Computed values

According to rev-vdW-DF2, the titanium zirconium tin sulfide TiZrSnS$_6$ (#146) (remark: doubtful: the gap is so narrow that the bands may be inverted) has a mean electron mass of 0.79 electron masses.
At the HSE06 level, Al$_8$C$_2$S$_7$O (#8) (ε$_{biax}$ = +0.75% in the (010) plane) shows a calculated band gap of 3.09 eV.
According to B1WC, Sr$_2$CN$_2$H$_2$ (#164) has a calculated band gap of 4.04 eV.
According to r2SCAN, CuLaSb$_2$O$_7$Cl (#123) (pressure: 12 GPa) has a lattice constant a of 3.746 Å, a lattice constant c of 11.70 Å, a density of 6.001 g/cm³, a mean distance to the nearest neighbour of 2.016 Å, a shortest distance from La to its first shell of neighbours of 2.566 Å and a longest distance from La to its first shell of neighbours of 2.649 Å.
At the LDA level, CoPd3 (R-3m) shows a volume of 13.3 Å³ per atom.
At the EV93 level, Mn$_3$Ir intermetallic (#194) (pressure: 2 GPa) shows a calculated band gap of 0.00 eV. Measurements on Mn3Ir (L12 (AuCu3 type), Pm-3m) at ambient pressure find a band gap of 0 eV (metallic, no gap).
According to LDA, the calcium titanium bromide CaTiBr$_5$ (#15) has a largest spin moment on one atom of 0.891 μB.
At the r2SCAN+rVV10 level, RuN$_3$O$_3$Br (#186) (remark: doubtful: it includes the strain energy of another functional's geometry) shows an energy of formation of -0.16 eV per atom.
According to PBEsol+DMFT, Co4Pt5Cu (P4/mmm) (+3% biaxial strain in the (001) plane) has a calculated band gap of 0.00 eV.
At the r2SCAN level, GaCdZnLiSe$_4$ (#82) (ε$_{biax}$ = +2.25% in the (110) plane) shows a hole mass (harmonic mean over directions) of 0.389 m_e, an energy relative to the unstrained cell of 6.495 meV/atom and a mean in-plane stress, positive in tension of 1.849 GPa.
According to r2SCAN, Mo$_2$IrPt$_5$ intermetallic (#38) (ε$_{biax}$ = -2% in the (001) plane) has a longest distance from Mo to its first shell of neighbours of 2.807 Å and a strain normal to the (001) plane of 1.914 %.
At the SOGGA level, Ti$_2$MgO$_4$ spinel (#227) (ε$_{biax}$ = -1.2% in the (111) plane) shows a density of states within about 0.4 eV of the Fermi level of 0.557 states/eV per atom, an energy relative to the unstrained cell of 2.762 meV/atom and a mean in-plane stress, positive in tension of -3.290 GPa.
At the r2SCAN level, aluminium antimonide (#166) (pressure: 6 GPa) shows a change in volume of -8.046 %.
According to PBEsol, ZrNiGeAs (#129) (pressure: 4 GPa) has a density of states within about 0.2 eV of the Fermi level of 0.722 states/eV per atom, a spin polarisation near the Fermi level of -20.22 % and a largest spin moment on one atom of 0.145 μB.
According to PBEsol, SnBa$_4$Ge$_3$O$_{12}$ (#1) has a volume of 17.0 Å³ per atom.
At the r2SCAN level, the titanium platinum nickel silicide TiPtNi$_2$Si$_4$ (#6) shows a volume of 13.8 Å³ per atom.